Computed values

formula & symmetry & case & method & remark & result \\
\hline
sodium aluminum bismuth hydride NaAlBiH & P6$_3$mc & - & PBEsol & - & lowest zone-center optical phonon frequency (negative if imaginary) 31.82 1/cm \\
C1 Ge4 Sn3 & P3m1 & at 1.5 GPa & PBEsol & - & lowest zone-center optical phonon frequency (negative if imaginary) 27.71 1/cm \\
titanium tantalum niobium nitride Ti$_2$TaNbN$_4$ & P3m1 & - & PBEsol & - & lowest zone-center optical phonon frequency (negative if imaginary) 65.71 1/cm \\
Re-Al-Sn compound ReAlSn & I4mm & - & r2SCAN & - & lowest zone-center optical phonon frequency (negative if imaginary) 153.1 1/cm; orientation-averaged phonon thermal conductivity at 300 K 18.23 W/mK; lattice thermal conductivity perpendicular to the c axis at 300 K 18.86 W/mK; c-axis κ$_{lat}$ at 300 K 16.99 W/mK; isotopically pure lattice thermal conductivity κ$_{pure}$ at 300 K, averaged over x, y and z 19.04 W/mK \\
Be2 Pb3 S3 Se2 & R$\bar{3}$m & - & PET-MAD-S 1.6 (machine-learned potential) & - & lowest zone-center optical phonon frequency (negative if imaginary) -167.2 1/cm \\
Ca1 In2 O1 S3 & Cm & at the lattice parameters of CaBi$_2$S$_3$O & PBEsol & - & lowest zone-center optical phonon frequency (negative if imaginary) -41.21 1/cm \\
Zr4ZnSnC2 & P-6m2 & - & MACE-MPA-0 (machine-learned potential) & - & lowest zone-center optical phonon frequency (negative if imaginary) 61.42 1/cm \\
Br1 H1 I1 Y1 & P6$_3$mc & at 2 GPa & MACE-MPA-0+D3(BJ) (machine-learned potential) & - & lowest zone-center optical phonon frequency (negative if imaginary) 25.70 1/cm \\
LaAlF6 & Fm-3m & - & PBEsol & - & lowest zone-center optical phonon frequency (negative if imaginary) 17.27 1/cm; average electronic part of the relative permittivity 1.987; directionally averaged long-wavelength refractive index 1.410; linear birefringence (e-ray index minus o-ray index) 0.000 \\
TaPt & Pmma & +2% uniaxial strain along [001], other dimensions held & EAM (force field) & doubtful: it relaxed to a cell whose proportions differ from the given one's by over 8% & lowest zone-center optical phonon frequency (negative if imaginary) -74.50 1/cm \\
rutile titanium dioxide & - & at 2.5 GPa & HSE06 & - & lowest zone-center optical phonon frequency (negative if imaginary) 91.73 1/cm \\
As2 Ga2 In5 P5 & R3m & ε$_{biax}$ = +0.75% in the (0001) plane & r2SCAN & - & lowest zone-center optical phonon frequency (negative if imaginary) 31.17 1/cm \\
Ba3 Bi2 Ca3 H3 Sb1 & R32 & - & PBEsol & - & lowest zone-center optical phonon frequency (negative if imaginary) 39.74 1/cm \\
Cs-Ba-Sr-Bi compound Cs$_4$BaSr$_3$Bi$_4$ & I$\bar{4}$2m & ε$_{biax}$ = -0.8% in the (001) plane & HSE06 & - & lowest zone-center optical phonon frequency (negative if imaginary) 25.07 1/cm \\
Ag2 Li1 S4 Sb1 & I$\bar{4}$ & uniaxially strained by +0.5% along [110] & PBEsol & - & lowest zone-center optical phonon frequency (negative if imaginary) 27.32 1/cm \\
Al3 As2 Ga1 Sb2 & P$\bar{4}$m2 & - & PET-MAD-S 1.6 (machine-learned potential) & - & lowest zone-center optical phonon frequency (negative if imaginary) 60.04 1/cm \\
RhAlI6 & C2 & - & SevenNet-0+D3(BJ) (machine-learned potential) & - & lowest zone-center optical phonon frequency (negative if imaginary) 40.30 1/cm \\
rubidium mercury aluminum fluoride RbHgAlF$_6$ & P312 & - & HISS+SOC & - & lowest zone-center optical phonon frequency (negative if imaginary) 48.33 1/cm \\
Ni2Cu2Al & I4/mmm & -1% biaxial strain in the (001) plane & EAM (force field) & - & lowest zone-center optical phonon frequency (negative if imaginary) 132.9 1/cm \\
Sr-Mg-Cu compound SrMgCu & P4/nmm & - & HSE06 & - & lowest zone-center optical phonon frequency (negative if imaginary) 80.49 1/cm \\
BaSrLa2Pt8 & Immm & - & PBEsol & - & lowest zone-center optical phonon frequency (negative if imaginary) 40.09 1/cm \\
Be1 Cd3 S1 Te3 & P3m1 & - & PBEsol & - & lowest zone-center optical phonon frequency (negative if imaginary) -142.5 1/cm \\
Cd3 Se2 Te2 Zn1 & Cmm2 & - & PET-OMat-S (machine-learned potential) & - & lowest zone-center optical phonon frequency (negative if imaginary) 37.17 1/cm; orientation-averaged phonon thermal conductivity at 300 K 3.735 W/mK; isotopically pure lattice thermal conductivity κ$_{pure}$ at 300 K, averaged over x, y and z 3.782 W/mK \\
Cl3 Ge1 H4 N1 & R3 & at 1 GPa & r²SCAN+D3(BJ) & - & lowest zone-center optical phonon frequency (negative if imaginary) 48.02 1/cm \\
radium strontium bromide RaSrBr$_4$ & R$\bar{3}$m & ε$_{biax}$ = +3% in the (0001) plane & PBEsol & - & lowest zone-center optical phonon frequency (negative if imaginary) 38.95 1/cm; average electronic part of the relative permittivity 3.346; directionally averaged long-wavelength refractive index 1.829; linear birefringence (e-ray index minus o-ray index) -0.010 \\
pyrite-type cadmium peroxide & - & ε$_{biax}$ = -1.2% in the (110) plane & PBEsol & - & lowest zone-center optical phonon frequency (negative if imaginary) 76.68 1/cm; average electronic part of the relative permittivity 4.545; directionally averaged long-wavelength refractive index 2.132 \\
Lu-Zn-Ga compound LuZnGa$_2$ & P4/mmm & - & HSE06 & - & lowest zone-center optical phonon frequency (negative if imaginary) 86.90 1/cm \\
cadmium rhodium fluoride CdRhF$_6$ & R$\bar{3}$ & - & PBEsol & - & lowest zone-center optical phonon frequency (negative if imaginary) 109.5 1/cm \\
Br4 Nb1 O1 Tl1 & C2 & - & rVV10 & - & lowest zone-center optical phonon frequency (negative if imaginary) 28.24 1/cm \\
indium aluminum sulfide InAlS$_3$ & Cc & - & HSE06 & - & lowest zone-center optical phonon frequency (negative if imaginary) 59.85 1/cm \\
Sc-Pd-Zn compound ScPd$_2$Zn$_3$ & P4mm & - & r2SCAN & - & lowest zone-center optical phonon frequency (negative if imaginary) 85.99 1/cm \\
Al3 As1 N2 & P6$_3$mc & - & PET-OMAD-S (machine-learned potential) & - & lowest zone-center optical phonon frequency (negative if imaginary) 48.89 1/cm \\